First-principles data

PBEsol run on monoclinic K2CaSnO4 (P2/m), neutral Ca-on-K antisite (site 2 of 2), supercell size: 32 atoms, reference: pure elements finished: formation energy = -1.4 eV
BEEF-vdW run on rhombohedral Al4Hf2NbC6 (R-3m), W replacing Hf, 1 out of 8 finished: density of states within about 0.4 eV of the Fermi level = 0.184 states/eV per atom
v2-sregTM run on tetragonal SrLa2Ag(110) slab (P4mm), d_slab = 5.3 Å finished: work function = 2.7 eV
WC run on L11 PtCu (R-3m), Au substituting for Pt, 1 in 16 finished: density of states within about 0.4 eV of the Fermi level = 0.515 states/eV per atom